When a free-standing (100) film of 3 cation layers cut from brookite (Pbca) TiO2 (indexed on a 9.2 × 5.4 × 5.1 Å cell, bare) is calculated with HSE06 on r2SCAN+rVV10 geometries (remark: not checked against measurements), the surface energy γ (mean of both faces) is 0.98 J/m2 and the magnitude of the vacuum-level offset between the two faces is 0.18 eV.
When a c-HfO<sub>2</sub> (110) slab in vacuum (Fm-3m, 3 cation layers) (adsorbate-free, no symmetry breaking allowed) is calculated with PBEsol on r2SCAN+rVV10 geometries (remark: not checked against measurements; keeps its phase only while its symmetry is held), the surface energy γ (mean of both faces) is 1.85 J/m2, the relative energy with the bulk monoclinic (P21/c) phase set to zero is 1585.1 meV per cation and the magnitude of the vacuum-level offset between the two faces is 0.00 eV.
When an antipolar o-ZrO<sub>2</sub> (011) film (Pbca, freestanding, 8 cation layers thick) (indices based on a 10.1 × 5.3 × 5.1 Å unit cell, bare surfaces) is calculated with r2SCAN on r2SCAN+rVV10 geometries (remark: not checked against measurements), the surface energy γ (mean of both faces) is 1.71 J/m2, the relative energy with the bulk monoclinic (P21/c) phase set to zero is 530.9 meV per cation, the relative energy of the parent bulk polymorph, referenced to bulk monoclinic P21/c is 39.8 meV per cation and the magnitude of the vacuum-level offset between the two faces is 0.01 eV.
When an m-Hf<sub>0.5</sub>Zr<sub>0.5</sub>O<sub>2</sub> (110) slab in vacuum (P21/c, 6 cation layers) (Hf and Zr ordered on alternating planes, unpassivated) is calculated with r2SCAN on r2SCAN+rVV10 geometries (remark: not checked against measurements), the surface energy γ (mean of both faces) is 1.56 J/m2, the relative energy with the bulk monoclinic (P21/c) phase set to zero is 621.8 meV per cation, the relative energy of the parent bulk polymorph, referenced to bulk monoclinic P21/c is 0.3 meV per cation and the magnitude of the vacuum-level offset between the two faces is 0.02 eV.
We ran optB88-vdW//rev-vdW-DF2 on a (101)-oriented surface of ZrAl<sub>3</sub> intermetallic (No. 139) (outer planes as cut: Al/Al/Al/Al at depths of 0.0/0.5/1.0/1.5 Å, number 2 by rising energy of 2 such terminations, which differ deeper down, axes: 4.0 × 4.0 × 17.3 Å) (remark: not checked against measurements) and found that its surface energy γ (at mid-range chemical potentials) is 1.64 J/m2.
When an isolated slab of 13 cation layers cleaved from bulk rutile GeO<sub>2</sub> (P42/mnm) along the (001) plane (without adsorbed species) is calculated with LDA on r2SCAN+rVV10 geometries (remark: not checked against measurements), the surface energy γ (mean of both faces) is 2.51 J/m2, the total energy referenced to the bulk rutile structure (space group P42/mnm) is 468.0 meV per cation and the magnitude of the vacuum-level offset between the two faces is 0.00 eV.
We ran rev-vdW-DF2 on a (11-22)-oriented surface of vanadium silicide (VSi<sub>2</sub>) (No. 180) (outer planes as cut: VSi2/Si/VSi/VSi2 at depths of 0.0/1.2/1.3/1.6 Å) (remark: not checked against measurements) and found that its surface energy γ is 2.53 J/m2.
When a (102)-oriented surface of nickel silicide (Ni<sub>2</sub>Si) (No. 62) (outer planes as cut: Ni/Si/Si/Si at depths of 0.0/0.2/0.3/0.4 Å, axes: 5.0 × 3.7 × 7.0 Å) is calculated with rev-vdW-DF2 (remark: not checked against measurements), the surface energy γ (at mid-range chemical potentials) is 2.11 J/m2, the surface energy γ (Si-poor limit) is 2.33 J/m2 and the surface energy γ (Si-rich limit) is 1.89 J/m2.